Simulation summary

rev-vdW-DF2 run on substitutional Rh at the Si site 3.4 Å below the Si/Ti-terminated TiSi(210) surface, axes b < c < a (remark: this method missed its lab check on pure metals) finished: substitution energy (Rh taken from solid Rh, Si returned to solid Si) = 0.86 eV, segregation energy (from the like site 5.0 Å deep, negative if this site is favored) = -0.09 eV
PBEsol run on Sn on the Si site at the (011) twin boundary in MnP-type NiSi, 1.51 solute atoms per nm² (remark: not checked against measurements) finished: segregation energy from the same sort of site in bulk NiSi (negative if bound) (most stable site) = -0.12 eV
PBEsol on HSE06 geometries run on theta-aluminum oxide [#12], aluminum vacancy defect paired with a gallium dopant on an aluminum site (Vac_Al–Ga_Al), charge -2, spin 1/2, on the Al site with 4 O at a mean 1.77 Å and the Al site with 4 O at a mean 1.77 Å, about C1 symmetry, nucleus: O with 4 Al at 1.80 to 2.07 Å, 2.62 Å from the atom with the most spin finished: isotropic ¹⁷O hyperfine coupling a = -4.41 MHz, axial ¹⁷O hyperfine coupling b (A∥ = a + 2b) = -7.06 MHz, quadrupole coupling eQVzz/h of ¹⁷O = -0.88 MHz, net spin on the atom (in its Voronoi cell) = 0.041 electrons
PBEsol ΔSCF on r2SCAN+rVV10 geometries run on (010)-oriented β-Ga₂O₃ with a hydroxylated surface (terminal OH: 5.8 × 10¹⁴ cm⁻², bridging OH: 5.8 × 10¹⁴ cm⁻²), surface O atom (bonded to 2 Ga, and to Zn of the adsorbate; 1.8 Å below the adsorbate-free surface's top heavy atom; one of 2 alike) beside the adsorbed product of the step O-H* + O-ZnEt* → (O)2Zn* + C2H6 (earlier: ZnEt2 binds at O-H and loses Et as C2H6), coverage 0.73 per nm² (remark: its lab check passed, but had no case like this; the product may have lower forms) finished: core-level O 1s binding energy (from the vacuum level of the adsorbate-free surface, calibrated to one measured line) = 535.43 eV, core-level O 1s binding-energy shift (relative to the substrate's own line) = -0.35 eV
harmonic transition-state theory on RPBE//rev-vdW-DF2 run on RhCl(CO)₂* → Rh(CO)₂* + Cl* on Rh(100) (remark: it probably has a faster way to split) finished: log10 of the forward rate constant in s⁻¹ (200 °C) = 10.9, log10 of the forward rate constant in s⁻¹ (300 °C) = 11.2, log10 of the forward rate constant in s⁻¹ (400 °C) = 11.3, log10 of the backward rate constant in s⁻¹ (300 °C, per site at unit coverages) = 7.6, log10 of the reaction probability per collision from the gas (300 °C) = 0.0
rev-vdW-DF2 run on surface reaction CH₃CH₂OH_ads → CH₂CH₂OH_ads + H_ads on Mo(110) with 5.3 × 10¹⁴ cm⁻² of preadsorbed I, 1.12 nm² cell (remark: this method missed its lab check on clean surfaces' barriers; the layer rearranges into a higher form than its reference, and a lower one may exist; the barrier may be too high, as the path starts above the reactants' lowest state) finished: activation barrier from the adsorbed reactant = 1.17 eV
HSE06-D3(BJ)//r2SCAN+rVV10 run on β-Si3N4(0001) with 6.0 Cl and 6.0 NH per nm², etch step (*N)2(*NH)SiCl + HF(g) → (*N)2SiClF + *NH2 (HF breaking the Si-N back bond (to *NH)), 1.50 nm² cell (remark: one edge is a state of the slab's back) finished: calculated gap of the thin slab with its surface states (before the step) = 4.97 eV, highest occupied level of the slab (before the step, relative to vacuum) = -7.06 eV, lowest unoccupied level of the slab (before the step, relative to vacuum) = -2.09 eV
optB86b-vdW run on 5-layer-thick WSe₂ film stacked AbA-BcB-AbA-BaB-AbA, sites lettered from the bottom, anions in capitals (remark: not checked against measurements; sensitive to the choice of valence shells) finished: interlayer binding energy (per interface) = 25.13 meV/Å²
PBE0-D3(BJ)//ωB97X-D3(BJ) run on reactant complex of the gas-phase abstraction Cu(Me-amd) + NH2 → Cu(CH3NC(CH2)NCH3) + NH3, doublet; Me-amd: N,N'-dimethylacetamidinate (remark: not checked against measurements) finished: enthalpy at 298 K relative to the separated reactants = -242.7 kJ/mol
r2SCAN run on h-boron nitride, carbon dopant on a boron site (C_B), at the measured lattice, charge -1 (remark: such values missed their lab check) finished: initial-state N 1s binding-energy shift from the perfect crystal (mean over 3 atoms 1.5 Å from the defect's centre) = -0.78 eV, initial-state N 1s binding-energy shift from the perfect crystal (mean over 3 atoms 2.9 Å from the defect's centre) = -0.97 eV, initial-state N 1s binding-energy shift from the perfect crystal (one atom 3.1 Å from the defect's centre) = -0.98 eV
r2SCAN run on CdTe:N (F-43m, N_N = 9.0×10²⁰ cm⁻³, 6.25% of Te sites), periodic array of neutral dopants, at the undoped r2SCAN+rVV10 lattice (remark: not checked against measurements) finished: mean linear lattice strain if the cell were freed = -1.541 %, linear lattice strain per dopant density = -17.06 Å³, calculated change in the band gap from the dopants' lattice strain alone = 0.150 eV
HSE06 ΔSCF on r2SCAN geometries run on cubic indium(III) phosphide [#216], silicon dopant on an indium site paired with a nitrogen dopant on a phosphorus site (Si_In–N_P), charge +1, atom: Si with 1 N at 1.79 Å and 3 P at 2.34 Å, part of the defect (remark: such values missed their lab check; one k-point can split like atoms by about 0.3 eV; the frozen core may make Si's shifts 10 to 20% too large) finished: core-level Si 2p binding-energy shift (relative to Si on In's site at charge +1) = 0.21 eV
transition-state theory with Eckart tunneling on CCSD(T)//ωB97X-D3(BJ) run on abstraction reaction IrCl(CO)₃ + SiH₃ → Ir(CO)₃ + SiH₃Cl in the gas phase (remark: not checked against measurements; in ωB97M-V at 300 °C it's limited by collisions, so only an upper bound; overstated, as the saddle lies below the reactants; strong spin-orbit coupling is left out; its basis overbinds saddles with such heavy atoms, so the barrier is probably too low) finished: log10 of the rate constant in cm³ molecule⁻¹ s⁻¹ (100 °C, high-pressure limit) = -9.4, log10 of the rate constant in cm³ molecule⁻¹ s⁻¹ (200 °C, high-pressure limit) = -9.7, log10 of the rate constant in cm³ molecule⁻¹ s⁻¹ (300 °C, high-pressure limit) = -10.2, log10 of the rate constant in cm³ molecule⁻¹ s⁻¹ (400 °C, high-pressure limit) = -10.8
HSE06 run on one F atom replacing one O atom in a-InGaZnO₄ cooled at a rate of 270 K ps⁻¹, mean over 4 sites with 1 In + 1 Ga around the defect's anion (remark: a learned potential made the glass; not checked against measurements; a lower hop is often missed; one hop doesn't show how mobile it is) finished: lowest single-hop barrier (charge +1, F moves to another place) = 1.13 eV
r2SCAN run on low quartz (silicon dioxide), sodium in an interstitial position paired with a germanium dopant on a silicon site (Naᵢ–Ge_Si), net spin 0 μB at charge +1 and 1 μB at charge 0, in a metastable form at charge 0 (remark: one charge is never the lowest (negative U); from an extrapolated curve; such barriers missed their lab check, and real ones can be far lower) finished: classical capture barrier from the configuration-coordinate curves (electron capture at charge +1) = 0.07 eV, Marcus capture barrier (electron capture at charge +1) = 0.07 eV, Marcus capture barrier (hole capture at charge 0) = 0.74 eV
r2SCAN molecular dynamics run on bare (0001) face of Ru, one impact of a neutral 25 eV Kr atom, incident along the normal, on a line that passes 0.77 Å from Ru at the top and 1.30 Å from Ru 2.0 Å below the top, slab at 0 K, depths below the host's highest atom, negative above it (remark: one trajectory, not a mean) finished: kinetic energy of the projectile (at 1.3 fs) = 25.04 eV, kinetic energy of the projectile (at 9.8 fs) = 25.03 eV, kinetic energy of the projectile (at 18.4 fs) = 24.92 eV, kinetic energy of the projectile (at 27 fs) = 24.04 eV, kinetic energy of the projectile (at 36.1 fs) = 16.71 eV, kinetic energy of the projectile (at 40.6 fs) = 9.14 eV
r2SCAN run on germanium-I, substitutional nitrogen atom paired with a substitutional gallium atom (N_Ge–Ga_Ge), at the measured lattice, charge 0, C3v symmetry, local vibrational mode: the 2nd highest of 2 finished: isotope shift of the harmonic wavenumber (¹⁵N in place of ¹⁴N at the defect's N) = -12.1 cm-1
PBEsol ΔSCF on r2SCAN+rVV10 geometries run on bare GaAs(110), surface Ga atom (bonded to 3 As, and to O of the adsorbate; 0.5 Å below the adsorbate-free surface's top heavy atom; one of 2 alike) beside intact adsorbed Si(OEt)4, coverage 0.74 per nm² (remark: its lab check passed, but had no case like this) finished: core-level Ga 2p3/2 binding-energy shift (relative to the substrate's own line) = 0.24 eV
r2SCAN run on single interstitial Ag atom in a-Al₃O₃N, charge +1, mean over cells' lowest sites (remark: a learned potential made the glass) finished: Bader charge of Ag = 0.51 e, net spin moment = 0.0 μB
PBEsol run on zirconium at the coincidence-lattice interface of iridium (111) with the oxygen-terminated (0001) face of α-quartz SiO₂, one solute atom per 0.83 nm², matched at 13:4 surface cells, rotated by 13.9°, SiO2 strained by -0.4% and -0.4% (remark: the same calculation in r2SCAN missed its lab check; an idealized interface, with no sites tried inside the SiO2; the partner has distorted; may depend strongly on the coverage; the fracture surfaces are metastable; the bare oxygen-rich face may have a lower form) finished: Rice-Wang change in the work of separation per solute atom (negative if embrittling) (solute on the Ir fracture surface) = 2.94 eV
r2SCAN on r2SCAN+rVV10 geometries run on a-Hf₂Si₂O₅N₂, reaction Hf-N + H2 → Hf-H + H-N of one molecule with one Hf-N bond, at one 2.22 Å bond picked as typical, with the attacked Hf bonded to 3 O and 4 N, and the leaving N to 4 Hf at angles of 94°, 112° and 113° to the bond (remark: barely checked against measurements; a learned potential made the glass; other bonds change too; probably about 0.2 eV too low, to judge by coupled cluster on molecules; the search is unsure in glasses with a metal; the attacked bond doesn't fully break; includes a lasting rearrangement of the glass) finished: transition-state energy (relative to the free gas and the empty glass) = 1.77 eV
optB86b-vdW on r2SCAN geometries run on IrSi [Pnma], Zn migration by the vacancy mechanism, on Si's site, paired with a vacancy of Si, axes b < a < c, rich limits set by the pure elements or spontaneous vacancies, ignoring other compounds (remark: the same calculation in r2SCAN missed its lab check; diffusion in real samples may be far faster) finished: activation energy of diffusion with equilibrium vacancies (Ir-rich) = 2.94 eV, activation energy of diffusion with equilibrium vacancies (Si-rich) = 4.24 eV
RPBE//rev-vdW-DF2 run on splitting of SiH₃OC(CH₃)(CHC(CH₃)(O))* on Ir(100) into co-product adsorbates acetylacetonate (acac*) and SiH₃*, acac: acetylacetonate (remark: the path may rise further; it probably has a faster way to split; only an estimate, as no saddle converged; a reactant or product has no intact minimum; further bonds break past the saddle) finished: energy of the transition state relative to the gas-phase reactant = 0.21 eV
LDA on PBEsol geometries run on cubic copper (Cu) [#225], random substitution of copper by tungsten, 12.0 per 100 lattice sites finished: density of states at the Fermi level = 0.46 states/(eV atom)